Computed values

a-Zn2SiO4, reaction Si-O + H2O → Si-OH + H-O of one molecule with one Si-O bond, at one 1.62 Å bond picked as typical, with the attacked Si bonded to 4 O, and the leaving O to 1 Si and 2 Zn at angles of 120° and 141° to the bond, at the transition state | r2SCAN+rVV10 (remark: a learned potential made the glass; other bonds change too; the highest of 2 saddles; the attacked bond doesn't fully break) | partial charge of the attacked silicon from Bader analysis: 3.24 e | AIM charge on the departing oxygen atom: -1.47 e | Bader charge of the oxygen from the molecule: -1.25 e | AIM charge on the hydrogen atom being transferred: 0.64 e
hydrogenated amorphous silicon carbonitride (SiCN:H) with 39% H (modelled as Si36N22C28H54), reaction Si-CH3 + HF → Si-F + CH4 of one molecule with one Si-CH3 bond, at one 1.87 Å bond picked as typical, with the attacked Si bonded to 1 H and 3 C, and the leaving C to 3 H and 1 Si at angles of 105°, 113° and 114° to the bond, in the product | r2SCAN+rVV10 (remark: the glass is a bond-switching model) | partial charge of the attacked silicon from Bader analysis: 2.88 e | Bader charge of the fluorine from the molecule: -0.87 e
amorphous Si46N32C26H28 (SiCN:H, [H] = 21 at.%), reaction Si-H + HF → Si-F + H2 of one molecule with one Si-H bond, at one 1.47 Å bond picked for a low transition state, with the attacked Si bonded to 1 H, 2 N and 1 C, and the leaving H to 1 Si, at the transition state | r2SCAN+rVV10 (remark: the glass is a bond-switching model; other bonds change too; the highest of 3 saddles; the H passes by way of another atom; a higher saddle may lie on the way) | partial charge of the attacked silicon from Bader analysis: 2.86 e | AIM charge on the departing hydrogen atom: -0.45 e | Bader charge of the fluorine from the molecule: -0.82 e | AIM charge on the hydrogen atom being transferred: 0.39 e
Si52N56H16 model of Si-rich a-SiN:H with 13% hydrogen content, reaction Si-H + HF → Si-F + H2 of one molecule with one Si-H bond, at one 1.49 Å bond picked for a low transition state, with the attacked Si bonded to 1 H, 2 N and 1 Si, and the leaving H to 1 Si, at the transition state | r2SCAN+rVV10 (remark: the glass is a bond-switching model) | partial charge of the attacked silicon from Bader analysis: 2.32 e | AIM charge on the departing hydrogen atom: -0.47 e | Bader charge of the fluorine from the molecule: -0.78 e | AIM charge on the hydrogen atom being transferred: 0.43 e
non-crystalline SiC hydrogenated to 42 at.% H (cell formula Si40C44H60), reaction Si-C + H2 → Si-H + H-C of one molecule with one Si-C bond, at one 1.88 Å bond picked as typical, with the attacked Si bonded to 1 H and 3 C, and the leaving C to 2 H and 2 Si at angles of 108°, 111° and 112° to the bond, before the molecule comes | r2SCAN+rVV10 (remark: the glass is a bond-switching model) | partial charge of the attacked silicon from Bader analysis: 2.71 e | AIM charge on the departing carbon atom: -1.44 e
BSG (Si30B8O72, B:Si = 4:15), reaction Si-O + HF → Si-F + H-O of one molecule with one Si-O bond, at one typical 1.63 Å bond of the attacked SiO4 unit, leaving O shared by 2 Si with a bond angle of 126°, product-state values | r2SCAN+rVV10 (remark: the glass is a bond-switching model) | partial charge of the attacked silicon from Bader analysis: 3.27 e | AIM charge on the departing oxygen atom: -1.45 e | Bader charge of the fluorine from the molecule: -0.86 e | AIM charge on the hydrogen atom being transferred: 0.66 e
a-Si:H supercell of composition H12Si108 (hydrogen atomic fraction 10%), reaction Si-H + H2 → Si-H + H2 of one molecule with one Si-H bond, at one 1.5 Å bond picked as typical, with the attacked Si bonded to H at 1.50, Si at 2.33, Si at 2.35 and Si at 2.48 Å, and the leaving H to 1 Si, at the transition state | r2SCAN+rVV10 (remark: a learned potential made the glass; other bonds change too) | partial charge of the attacked silicon from Bader analysis: 0.71 e | AIM charge on the departing hydrogen atom: -0.31 e | partial charge (Bader) on the attacking H of the molecule: -0.46 e | AIM charge on the hydrogen atom being transferred: 0.07 e
amorphous carbon-doped silicon oxide (SiCOH) with a methyl/Si molar ratio of one third (represented by Si30C10O55H30), reaction Si-CH3 + NH3 → Si-NH2 + CH4 of one molecule with one Si-CH3 bond, at one 1.83 Å bond picked for a low product, with the attacked Si bonded to 3 O and 1 C, and the leaving C to 3 H and 1 Si at angles of 109°, 112° and 113° to the bond, before the molecule comes | r2SCAN+rVV10 (remark: the glass is a bond-switching model) | partial charge of the attacked silicon from Bader analysis: 3.15 e | AIM charge on the departing carbon atom: -0.79 e
a-SiO_x with x = 1.5 (simulation cell: Si44O66), reaction Si-O + H2O → Si-OH + H-O of one molecule with one Si-O bond, at one 1.65 Å bond picked for a low transition state, with the attacked Si bonded to 3 O and 1 Si, and the leaving O to 2 Si at an angle of 121° to the bond, before the molecule comes | r2SCAN+rVV10 (remark: the glass is a bond-switching model) | partial charge of the attacked silicon from Bader analysis: 2.49 e | AIM charge on the departing oxygen atom: -1.63 e
amorphous SiOCN with 11 at.% H (Si40O40N18C10H14 model), reaction Si-O + H2O → Si-OH + H-O of one molecule with one Si-O bond, precursor complex at one typical site, r(Si–O) = 1.62 Å, first shell of attacked Si: 3 O + 1 N, of leaving O: 2 Si, θ(Si–O–Si) = 120° | r2SCAN+rVV10 (remark: the glass is a bond-switching model) | partial charge of the attacked silicon from Bader analysis: 3.21 e | AIM charge on the departing oxygen atom: -1.64 e | Bader charge of the oxygen from the molecule: -1.26 e | AIM charge on the hydrogen atom being transferred: 0.65 e
a-MgSiO3, reaction Si-O + H2O → Si-OH + H-O of one molecule with one Si-O bond, at one typical 1.62 Å bond of the attacked SiO4 unit, leaving O shared by 2 Si with a bond angle of 122°, product-state values | r2SCAN+rVV10 (remark: a learned potential made the glass; other bonds change too; the attacked bond doesn't fully break) | partial charge of the attacked silicon from Bader analysis: 3.23 e | AIM charge on the departing oxygen atom: -1.55 e | Bader charge of the oxygen from the molecule: -1.45 e | AIM charge on the hydrogen atom being transferred: 0.68 e
amorphous SiOₓ with x = 1.75 (modelled as Si40O70), reaction Si-Si + H2O → Si-OH + H-Si of one molecule with one Si-Si bond, at one 2.29 Å bond picked for a low transition state and as typical, with the attacked Si bonded to 3 O and 1 Si, and the leaving Si to 3 O and 1 Si at angles of 100°, 109° and 120° to the bond, in the product | r2SCAN+rVV10 (remark: the glass is a bond-switching model) | partial charge of the attacked silicon from Bader analysis: 3.25 e | AIM charge on the departing silicon atom: 3.14 e | Bader charge of the oxygen from the molecule: -1.46 e | AIM charge on the hydrogen atom being transferred: -0.69 e
porous organosilicate glass (SiCOH) with two methyl groups to three Si (modelled as Si27C18O45H54), reaction Si-CH3 + H2 → Si-H + CH4 of one molecule with one Si-CH3 bond, at one 1.83 Å bond picked for a low product, with the attacked Si bonded to 3 O and 1 C, and the leaving C to 3 H and 1 Si at angles of 110°, 110° and 111° to the bond, with the molecule beside it, before it reacts | r2SCAN+rVV10 (remark: the glass is a bond-switching model) | partial charge of the attacked silicon from Bader analysis: 3.16 e | AIM charge on the departing carbon atom: -0.76 e | partial charge (Bader) on the attacking H of the molecule: -0.02 e | AIM charge on the hydrogen atom being transferred: 0.02 e
SiO2 (amorphous, Si:OH = 6:1, model formula Si36O75H6), reaction Si-OH + H2O → Si-OH + H2O of one molecule with one Si-OH bond, at one 1.6 Å bond picked as typical, with the attacked Si bonded to 4 O, and the leaving O to 1 H and 1 Si at an angle of 126° to the bond, at the transition state | r2SCAN+rVV10 (remark: the glass is a bond-switching model) | partial charge of the attacked silicon from Bader analysis: 3.27 e | AIM charge on the departing oxygen atom: -1.40 e | Bader charge of the oxygen from the molecule: -1.39 e | AIM charge on the hydrogen atom being transferred: 0.66 e
hydrogenated amorphous silicon nitride (SiN:H) with 20% H (modelled as Si44N62H26), reaction Si-N + HF → Si-F + H-N of one molecule with one Si-N bond, at one 1.8 Å bond picked as typical, with the attacked Si bonded to 4 N, and the leaving N to 3 Si at angles of 113° and 140° to the bond, before the molecule comes | r2SCAN+rVV10 (remark: the glass is a bond-switching model) | partial charge of the attacked silicon from Bader analysis: 3.08 e | AIM charge on the departing nitrogen atom: -2.30 e
amorphous SiBCN with 8% H (modelled as Si28B24N54C8H10), reaction Si-C + HBr → Si-Br + H-C of one molecule with one Si-C bond, at one 1.93 Å bond picked for a low transition state, with the attacked Si bonded to 3 N and 1 C, and the leaving C to 2 B and 2 Si at angles of 95°, 112° and 129° to the bond, at the transition state | r2SCAN+rVV10 (remark: the glass is a bond-switching model) | partial charge of the attacked silicon from Bader analysis: 2.92 e | AIM charge on the departing carbon atom: -2.30 e | Bader charge of the bromine from the molecule: -0.42 e | AIM charge on the hydrogen atom being transferred: 0.21 e